Crystal & System & Theory & d_min(O–Ru), adsorbate O to surface Ru [Å] & Length of the longest C-H bond within the adsorbed species [Å] & Intramolecular C–C bond length of the adsorbed species [Å] & Adsorbate C–O bond length [Å] \\
\hline
adsorbed CH3CH2O on Ru(0001) bearing 1.3 preadsorbed 2,3-dimethylbutadiene (dmbd) molecules per nm² & 1.59 nm² cell, dmbd: 2,3-dimethylbutadiene & rev-vdW-DF2 & 2.17 & 1.11 & 1.51 & 1.44 \\